bare (110) surface of GaAs, etch step (*As)2(*AsBr)GaBr → the surface without it + GaBr(g) (GaBr leaving; once the site has reacted with 1 Br2), A_cell = 1.35 nm² | HSE06-D3(BJ)//r²SCAN+rVV10 (remark: not checked against measurements) | reaction energy (to the separated products) 2.94 eV | desorption energy of the gaseous product 1.28 eV
non-crystalline Ga-Zn oxide of metal composition Ga:Zn = 2:1, O atom (bonded to 3 Ga; 2.81 Å from the defect) at an O vacancy (charge +2; the missing O was bonded to 2 Ga and 1 Zn; nearest metals Zn at 2.2 Å, Ga at 2.7 Å, Ga at 3.3 Å, Ga at 3.5 Å and Zn at 3.5 Å) | r²SCAN (remark: such values missed their lab check; a learned potential made the glass) | quadrupole coupling C_Q of ¹⁷O 6.06 MHz | field-gradient asymmetry η 0.28
H:Si₀.₅Ge₀.₅(100)-2×1 with both atoms of every dimer singly H-terminated, band of the Hf-Si stretch of Si bonded to three Ge and Hf (mixed with the motion of the slab's own bonds; one mode per cell) at the reacting site after the step Si-H* + HfCl4 → Si-HfCl3* + HCl, 1.2 nm² per periodic cell | rev-vdW-DF2 (remark: one random arrangement of the alloy; the product may have lower forms) | mean length of the stretching bonds 2.642 Å
hydroxylated monoclinic HfO2(-111), with 2.3 terminal OH and 2.3 bridging OH per nm², band of the skeletal bend at Si bonded to two C, N and O (2 modes per cell) at the reacting site after the step O-H* + SiMe2(NMe2)2 → O-SiMe2(NMe2)* + HNMe2, 1.3 nm² cell | r²SCAN+rVV10 (remark: the product may have lower forms; less sure, as it couples to atoms that were held) | share of the named motion in the band 36 %